DFT results

r²SCAN+rVV10 predicts that polar orthorhombic (Pca21) Hf0.5Zr0.5O2 with La on 6.25% of the cation sites and compensating vacancies on 1.56% of the O sites (stress-free, one quasi-random Hf15Zr15La2O63 cell, single domain, axis 1 the long one and 3 along the polarization as counted from fluorite) (remark: not checked against measurements) has an elastic stiffness C44 of 87 GPa, an elastic stiffness C55 of 81 GPa and an elastic stiffness C66 of 114 GPa.

rev-vdW-DF2 predicts that CHCCHCHCCHC adsorbed on Ru(10-11) has a shortest interfacial C–Ru bond, adsorbate C to surface Ru of 2.07 Å and a r_max(C–C), adsorbate-internal bonds of 1.46 Å.